Computed values

According to hybrid DFT (HSE06), a gallium monovacancy complexed with aluminum replacing gallium in GaN (charge 0, spin 3/2, about Cs symmetry, nucleus: N with 3 Ga at 1.92 to 1.93 Å, with the most spin, mean of 2 alike) has a smallest-magnitude principal value of the ¹⁴N hyperfine tensor of 1.61 MHz, a ¹⁴N HFC principal value A_ii (second largest in magnitude) of 1.65 MHz, a ¹⁴N HFC tensor principal value of greatest magnitude of 34.4 MHz and a core spin-polarisation contribution to the ¹⁴N Fermi contact term of -11.2 MHz.

According to hybrid DFT (HSE06), phosphorus replacing silicon complexed with oxygen replacing nitrogen in beta-N4Si3 (charge -1, spin 1/2, on the N site with 3 Si at a mean 1.73 Å, about C1 symmetry, nucleus: N with 2 Si at 1.64 to 1.65 Å, 2.45 Å from the atom with the most spin) (remark: this charge is never the stable one) has a smallest-magnitude principal value of the ¹⁴N hyperfine tensor of 30.9 MHz, a ¹⁴N HFC principal value A_ii (second largest in magnitude) of 30.9 MHz, a ¹⁴N HFC tensor principal value of greatest magnitude of 44.5 MHz and a core spin-polarisation contribution to the ¹⁴N Fermi contact term of -3.85 MHz.

According to hybrid DFT (HSE06), a boron monovacancy in h-BN (P6_3/mmc, no. 194) (at the measured lattice, charge -1, spin 1, about D3h symmetry, nucleus: N with 2 B at 1.40 Å, with the most spin, mean of 3 alike) has a smallest-magnitude principal value of the ¹⁴N hyperfine tensor of 40.2 MHz, a ¹⁴N HFC principal value A_ii (second largest in magnitude) of 41.8 MHz, a ¹⁴N HFC tensor principal value of greatest magnitude of 84.9 MHz and a core spin-polarisation contribution to the ¹⁴N Fermi contact term of -14.4 MHz.

According to hybrid DFT (HSE06), a vacancy of Al next to a vacancy of N in wurtzite AlN (P63mc) (charge +3, spin 3/2, about Cs symmetry, nucleus: N with 3 Al at 1.88 to 1.90 Å, with the most spin, mean of 3 alike) (remark: a state with opposed spins is lower; the ground state is unsure) has a smallest-magnitude principal value of the ¹⁴N hyperfine tensor of -3.94 MHz, a ¹⁴N HFC principal value A_ii (second largest in magnitude) of -4.04 MHz, a ¹⁴N HFC tensor principal value of greatest magnitude of 33.8 MHz and a core spin-polarisation contribution to the ¹⁴N Fermi contact term of -12.5 MHz.

According to hybrid DFT (HSE06), a nitrogen interstitial defect in α-Al2O3 (R-3c, no. 167) (charge +2, spin 1/2, about C1 symmetry, nucleus: N with 2 O at 1.33 to 1.37 Å and 1 Al at 1.92 Å, part of the defect and with the most spin) (remark: a lower, rearranged state exists) has a smallest-magnitude principal value of the ¹⁴N hyperfine tensor of 7.77 MHz, a ¹⁴N HFC principal value A_ii (second largest in magnitude) of 9.86 MHz, a ¹⁴N HFC tensor principal value of greatest magnitude of 141 MHz and a core spin-polarisation contribution to the ¹⁴N Fermi contact term of -43.4 MHz.